MACE-MPA-0 (machine-learned potential) run on CdHgZn2Se4 (space group P-42m), +1.5% shear strain between [110] and [001] finished: ΔE vs. the undeformed cell = 0.472 meV/atom, stress in shear = 0.374 GPa
GGA-PBEsol run on orthorhombic Ga2Al2As3Sb (space group Cmm2), +3% [010] uniaxial strain, lateral dimensions fixed finished: softest optical mode frequency at q = 0 (negative if unstable) = 66.70 cm⁻¹